Formula	Case	Method	Remark	Result
(2×1)-O/W(110) with 1/2 ML of O at 3-fold sites	reaction MoF6 → MoF5* + F*, lateral cell area 1.13 nm², under 10 Pa of gas	transition-state theory on rev-vdW-DF2//r2SCAN+rVV10	this method missed its lab check on sticking probabilities; other bonds change too	log10 of the reverse rate constant in s⁻¹ at 250 °C 11.5
bare TiN(100) surface	reaction RuCp2 → C10H9Ru* + H* (by C-H scission, on the surface's metal atoms; RuCp2 = bis(cyclopentadienyl)ruthenium) at a full inhibitor layer of bis(dimethylamino)dimethylsilane (bound by SiMe2(NMe2)2 → SiC4H12N* + C2H6N*; 1.1 per nm²), lateral cell area 1.78 nm², under 10 Pa of gas	transition-state theory on optB88-vdW//r2SCAN+rVV10	not checked against measurements; with estimated vibrations	log10 of the reverse rate constant in s⁻¹ at 250 °C 3.4; base-10 logarithm of the reactive sticking coefficient, 250 °C -14.2